DFT results

Formula, Space group, System, Method, Remark, Result
ordered InSb0.5As0.5, "P-4m2, No. 115", temperature: 300, Boltzmann equation in the hybrid HSE06, -, mean ratio of phonon linewidth to phonon frequency at 300 K from the Boltzmann equation with HSE06 force constants 1.00 %; relative weight of the Wigner coherence term in κ_lat at 300 K (BTE with the HSE06 hybrid functional) 0.00 %
Ni6Sc12Si (110) surface, "Im-3, No. 204", -, DFT-r2SCAN, -, E_surf 1.4 J/m2
InI2, "Pnna, No. 52", -, HSE06+D3, -, ΔEf -0.5 eV/atom
ordered Mg0.25Zn0.75Te, "I-42m, No. 121", -, Boltzmann equation in r2SCAN+rVV10, -, "fractional contribution of intermode tunnelling to κph at T = 300 K from the phonon Boltzmann equation in r2SCAN 0.72 %; lattice thermal conductivity anisotropy ratio κ_max/κ_min at 300 K (BTE, r2SCAN) 1.03; lattice thermal conductivity along the least conductive direction at 300 K (BTE, r2SCAN) 12.57 W/m·K; mean phonon Γ/ω at 300 K (r2SCAN BTE) 1.04 %; average lattice thermal conductivity at 300 K from the Boltzmann transport equation with r2SCAN 12.84 W/m·K; average κ_lat (r2SCAN+vdW, 300 K, grain size 20 nm) 1.98 W/m·K"
Sc4ZnN3, "P63/mmc, No. 194", -, G₀W₀@r2SCAN, -, hot-electron lifetime at 2 eV (G0W0) 4.3 fs; mean free path for inelastic scattering of 2 eV electrons at the G0W0 level 1.2 nm; mean free path for inelastic scattering of 5 eV electrons at the G0W0 level 0.3 nm
Cu3PdLa2, "Imm2, No. 44", spin-orbit: if heavy, linear response in r2SCAN, -, electron-phonon mass enhancement parameter λ 0.61
D03 AlFe3, -, -, "r2SCAN, for the best-conducting or the mean polarisation", above a zero of ε1 at 1.59 eV that is too damped to count, lowest plasmon energy for the most conductive or the average polarisation 17.01 eV
Ga2AlAsTe3, Cm, -, DFT-r2SCAN, -, volume per atom 29 Å³/atom
Sb3AsS6, "Pmc21, No. 26", -, HSE06+D3, -, ΔEf -0.2 eV/atom
MgIrSb, F-43m, -, DFT-r2SCAN, -, volume per atom 20 Å³/atom
CuCsSe2, "P21/c, No. 14", -, DFT-r2SCAN, -, volume per atom 34 Å³/atom
AlTi4CO2, "P63/mmc, No. 194", -, DFT-r2SCAN, -, ΔEf -1.8 eV/atom
MoAlSi, P3212, (10-10) surface, DFT-r2SCAN, -, E_surf 2.2 J/m2
GdV2O4, Pnma, -, DFT-HSE06, -, ΔEf -3.0 eV/atom
MnK4O4, "P-1, No. 2", -, DFT-r2SCAN, the magnetic order is undecided, largest atomic magnetic moment 2.26 μ_B; spontaneous magnetization 0.00 T; ferromagnetic stabilization energy relative to the lowest competing magnetic order 0.0 meV per magnetic atom
Sc2TcGe2, P4/mbm, -, isotropic Eliashberg theory in r2SCAN, -, "isotropic Eliashberg Tc (r2SCAN, SOC-corrected where applicable) 2.1 K"